Calculated properties

| formula | system | theory | remark | initial-state Zr 3d binding-energy shift caused by the defect (one atom 2.0 Å from the defect's centre) [eV] | initial-state Zr 3d binding-energy shift caused by the defect (one atom 2.2 Å from the defect's centre) [eV] | initial-state Zr 3d binding-energy shift caused by the defect (one atom 2.3 Å from the defect's centre) [eV] | initial-state O 1s binding-energy shift caused by the defect (one atom 2.5 Å from the defect's centre) [eV] | initial-state O 1s binding-energy shift caused by the defect (one atom 2.6 Å from the defect's centre, the lower in value of 2 sorts there) [eV] | initial-state O 1s binding-energy shift caused by the defect (one atom 2.6 Å from the defect's centre, the higher in value of 2 sorts there) [eV] |
|---|---|---|---|---|---|---|---|---|---|
| ZrO2/SiO2 on a (001)-oriented silicon substrate | interstitial O (charge -2; 3.2 Å into the amorphous ZrO2 from the SiO2/ZrO2 interface nearest the channel's lower face; nearest its centre are O at 0.0 Å, Zr at 2.0 Å and Zr at 2.2 Å) in a stack | PBEsol on HSE06 geometries | atoms' shifts narrowly missed their lab check; one small model of the interface; includes a wider rearrangement of the stack | -0.12 | 0.16 | 0.18 | -0.44 | -0.29 | -0.06 |